1. PdRb$_4$Br$_2$ (P4/mmm, #123): r2SCAN+rVV10 V/N 39.6 A^3/atom
2. Ag2MgFe2S5 (Cm): r2SCAN V/N 21.3 A^3/atom